1. cubic Al₃Sc (space group Pm-3m), Sᵢ defect: r2SCAN (remark: not checked against measurements; a host atom left its site as it relaxed; may not be converged with the cell's size) formation energy relative to that of S's most stable site (extreme Al-rich limit, where a native defect costs no energy) 1.73 eV, formation energy relative to that of S's most stable site (extreme Sc-rich limit, where a native defect costs no energy) 2.12 eV, formation energy relative to that of S's most stable site (chemical potentials midway between their two extremes) 1.69 eV
2. the gas-phase dissociation ZnCl(OAc) → ZnCl + OAc: r²SCAN-D4//ωB97X-D3(BJ) (remark: not checked against measurements) bond dissociation energy at 0 K 4.01 eV
3. the gas-phase reaction [Ag(OMe)]2 → 2 Ag(OMe): a collision-limit estimate on ωB97M(2)//PBE0-D3(BJ) (remark: not checked against measurements) log10 of an upper bound on the high-pressure rate constant in s⁻¹ (200 °C) -2.0, log10 of an upper bound on the high-pressure rate constant in s⁻¹ (300 °C) 1.5, log10 of an upper bound on the high-pressure rate constant in s⁻¹ (400 °C) 4.0
4. a-SiCN:H (21 at.% H, Si₄₆N₃₂C₂₆H₂₈), one Kr atom, at one cell's lowest site, centred 2.08 Å from the nearest atom of the undisturbed glass, closest contact Kr to H 2.63 Å, at rest: r²SCAN+rVV10 (remark: the glass is a bond-switching model; bonds of the glass change) harmonic wavenumber of the guest with the glass held still (highest mode) 90 cm-1, harmonic wavenumber of the guest with the glass held still (2nd highest mode) 60 cm-1, harmonic wavenumber of the guest with the glass held still (3rd highest mode) 40 cm-1
5. C (space group Fd-3m), O on C's site, charge -1, spin 1/2, about Cs symmetry: DD-PBE0 on HSE06 geometries net spin on all the C atoms 0.90 electrons, net spin on all the O atoms 0.10 electrons
6. amorphous In-Ga-Zn-O (In:Ga:Zn = 2:2:1), In atom (bonded to 6 O at 2.05 to 2.41 Å), defect-free, quenched sample 8: r2SCAN (remark: such values missed their lab check, which had only other elements; a learned potential made the glass) quadrupole coupling C_Q of ¹¹⁵In -251 MHz, field-gradient asymmetry η 0.78
7. the reaction MoOCl* → MoCl* + O* on Mo(110): rev-vdW-DF2 Mo-O distance in the transition state (breaking bond) 2.83 Å, magnitude of the transition state's imaginary frequency (rigid slab) 66 cm-1, net Bader charge on the adsorbate in the transition state -1.34 e, zero-point correction to the forward barrier -0.02 eV
8. amorphous InGaZnO4 of low density (5.53 g/cm³), O atom (bonded to 1 In, 1 Ga and 1 Zn; 2.68 Å from the defect) at an O vacancy holding one H (charge -1; as H on metal; the missing O was bonded to 1 In, 1 Ga and 2 Zn; nearest metals Ga at 1.9 Å, Zn at 2.0 Å, In at 2.2 Å, Zn at 2.7 Å and Ga at 3.5 Å): LAK on r²SCAN geometries (remark: such values missed their lab check; a learned potential made the glass; it may ionize in a larger cell; metals trap two of the electrons, and in HSE06 such forms are almost never as stable as charge +1) quadrupole coupling C_Q of ¹⁷O 5.28 MHz
9. first transition state in the aqueous cleavage of the Si-O bond of Si(OH)3-OH by HF2⁻, 1 further explicit water, etchant at 1 mol/L, associative path; at this point: Si-F forms: B3LYP-D4/C-PCM Si-O distance (bond to the leaving group) 1.689 Å, magnitude of the imaginary frequency 136 cm-1, Si-F distance (forming bond) 2.119 Å, angle between the forming bond and the bond to the leaving group 178 degrees
10. an O vacancy in amorphous In-Ga-Zn oxide (In:Ga:Zn = 4:1:1), 174-atom sample no. 1: r²SCAN + transition-state theory (remark: a learned potential made the glass; not checked against measurements) activation energy of the defect's diffusivity (charge +2, 100 to 400 °C) 1.23 eV, log10 of the diffusivity's Arrhenius prefactor in cm²/s (charge +2, 100 to 400 °C) -1.5
11. pyrrole adsorbed on hydroxylated monoclinic ZrO2(-111), with 4.5 bridging OH per nm², coverage 0.75 per nm², intact: rev-vdW-DF2//r²SCAN+rVV10 (remark: not checked against measurements) adsorption energy (negative if bound) -0.87 eV
12. polar orthorhombic (Pca21) ZrO2 with Sr on 3.12% of the cation sites and compensating vacancies on 1.56% of the O sites, (111) film at +2% biaxial strain, one quasi-random Zr31SrO63 cell: r²SCAN+rVV10 volume per cation site 34.91 Å³, mean polar displacement of the anions from their fluorite sites 0.256 Å, mean in-plane stress (positive if tensile) 5.8 GPa
13. V_O-2H complex in a-InGaZnO with In:Ga:Zn = 3:1:2, mean over sites: HISS (remark: a learned potential made the glass; not checked against measurements) transition level below conduction band (+2/0) -0.56 eV, transition level below conduction band (+2/0, after any downhill hop at each charge) -0.47 eV
14. H-terminated Si(100)-(2×1), one H per surface dimer atom, reaction Ge2H6 → GeH2(GeH3)* + H* (opening one of the surface's Si-Si bonds), 1.18 nm² cell: rev-vdW-DF2//r²SCAN+rVV10 (remark: r2SCAN+rVV10 missed its lab check on barriers) activation barrier (from the adsorbed state) 2.09 eV, transition-state energy (relative to the separated reactants) 1.75 eV
15. gaseous RhCp(C4H6)⁺, doublet, cation of: (butadiene)(cyclopentadienyl)rhodium: ωB97X-D3(BJ) zero-point energy 4.756 eV
16. Gd,Si-codoped m-HfO₂ (P21/c), 6.25% Gd and 3.12% Si per cation site, compensating V_O on 1.56% of O sites, stress-free, one quasi-random Hf29Gd2SiO63 cell: r²SCAN+rVV10 (remark: not checked against measurements; 4f levels left out) theoretical band gap (counting any defect levels) 4.5 eV
17. tetragonal CuAl₂ (space group I4/mcm): PBEsol on rescaled r²SCAN geometries (remark: not checked against measurements) bulk ballistic conductance per area at 300 K (along [010]) 0.954 ×10¹⁵ S/m²
18. hexagonal LiCo₆Ge₆ (space group P6/mmm), r2SCAN structure: r²SCAN + Boltzmann transport with a constant mean free path (remark: not checked against measurements) transverse orbital magnetoresistance Δρ/ρ (averaged over three axes, with field times mean free path at 100 T nm) 2.4 %, transverse orbital magnetoresistance Δρ/ρ (averaged over three axes, with field times mean free path at 1000 T nm) 44 %, longitudinal orbital magnetoresistance Δρ/ρ (averaged over three axes, with field times mean free path at 100 T nm) 1.5 %, longitudinal orbital magnetoresistance Δρ/ρ (averaged over three axes, with field times mean free path at 1000 T nm) 26 %
19. adsorbed RhH(PF₃)₂ on Rh(111): r²SCAN+rVV10//rev-vdW-DF2 (remark: the same calculation in rev-vdW-DF2 missed its lab check; a bond is so stretched that an adsorbate may be little more than its pieces; a ligand is bound by another atom than usual; the slab's lower magnetic state isn't used) formation energy (against Rh(s), HF(g), PH3(g) and H2(g)) -6.25 eV
20. gas-phase dissociative electron attachment e⁻ + Hf(vinyl)(OMe)3 → Hf(OMe)3 + C2H3⁻: PBE0-D3(BJ)//ωB97X-D3(BJ) (remark: not checked against measurements) thermochemical threshold energy at 0 K 3.09 eV
21. Rh adatom on free-standing graphene with a tetravacancy (one C and its three nearest neighbours removed), where it lands: r²SCAN+rVV10 Bader charge of Rh 0.52 e, shortest Rh-C distance 2.03 Å
22. gas-phase dissociative ionization e⁻ + InH2(OMe) → InH2⁺ + OCH3 + 2 e⁻: CCSD(T)//ωB97X-D3(BJ) (remark: not checked against measurements) thermochemical threshold energy at 0 K 10.10 eV
23. decomposition of surface-bound CH₃CO to surface-bound CH₂CO and hydrogen adatom on W(110): harmonic transition-state theory on optB88-vdW//rev-vdW-DF2 (remark: the same calculation in rev-vdW-DF2 missed its lab check on barriers) log10 of the forward rate constant in s⁻¹ (200 °C) 8.6, log10 of the forward rate constant in s⁻¹ (300 °C) 9.3, log10 of the forward rate constant in s⁻¹ (400 °C) 9.7, log10 of the backward rate constant in s⁻¹ (300 °C, per site at unit coverages) 7.2
24. isolated Ar⁰–Rb⁰ atom pair, lowest electronic state found, relative to the separate atoms: scalar-relativistic LDA (remark: not checked against measurements) interaction energy (1.8 Å apart) 9.594 eV, interaction energy (2 Å apart) 4.811 eV, interaction energy (2.2 Å apart) 2.319 eV, interaction energy (2.4 Å apart) 1.069 eV, interaction energy (2.6 Å apart) 0.464 eV, interaction energy (2.8 Å apart) 0.184 eV